First-principles data

formula & symmetry & method & remark & E$_{form}$ [eV per atom] \\
\hline
MnZnPCl & #160 & MACE-MPA-0+D3(BJ) (machine-learned potential) & not the ground state & -0.40 \\